PET-OMat-S (machine-learned potential) gives the hexagonal ZnNiLa (101̄0) surface (P6̄2m, No. 189) (12.6 Å film) a surface energy per unit area of 1.02 J/m².
PBE predicts that hexagonal WHfN₂ (P6̄m2, No. 187) (remark: without LO-TO splitting) has a highest optical phonon frequency at Γ of 574 1/cm.
r2SCAN+rVV10 predicts that an ultrathin sheet of monoclinic NbZrHfTe₆ (Cm, No. 8) (2 layers) has a calculated band gap E_g of 0.00 eV.
PBEsol gives HfSnGe4Si2O16 (C2/m) a ΔH_f of -2.19 eV per atom.
SevenNet-l3i5 (machine-learned potential) predicts that monoclinic Mo₂W₂Ta₂As₅P (Cm, No. 8) has a ΔH_f of -0.30 eV per atom.
HSE06 predicts that trigonal NiZnRb₂Cl₆ (P3̄m1, No. 164) (remark: doubtful: it includes the strain energy of another functional's geometry) has a RbNiCl₃–RbZnCl₃ mixing energy (P63/mmc endmembers as reference) of -0.483 meV per atom.
PBEsol gives monoclinic In₂AlSc₄YN₈ (Pm, No. 6) a density of 5.698 g/cm^3, an average nearest-neighbor distance ⟨d_NN⟩ of 2.207 Å, a lattice parameter a of 5.561 Å, a length of lattice vector b of 3.200 Å, a lattice parameter c of 10.58 Å and a conventional unit cell angle β of 99.33 deg.
PBEsol gives the monoclinic ordered Zr₀.₅Ti₀.₅O₂ (100) surface (C2/m, No. 12) (5.1 Å film) an E_vac − E_VBM of 5.75 eV.
MACE-MPA-0+D3(BJ) (machine-learned potential) predicts that the wurtzite ZnTe (101̄0) surface (P6₃mc, No. 186) (14.8 Å film) has a surface energy per unit area of 0.37 J/m². In experiments on ZnTe (F-43m), the surface energy is 0.56 J/m² ((110) face, fracture energy, fracture experiments).
PBEsol predicts that hexagonal CsC₈ (P6/mmm, No. 191) has a calculated band gap E_g of 0.00 eV. In experiments on CsC8 (phase not stated), the band gap is 0 eV (a metal, no gap).
rev-vdW-DF2 gives trigonal PtZrSSe₃ (P3m1, No. 156) a density of electronic states g(E) within roughly 0.4 eV on either side of the Fermi level of 0.153 states/eV per atom.
PBEsol predicts that orthorhombic Na₂Se₃ (Cmc2₁, No. 36) has an electron effective mass of 0.31 mₑ.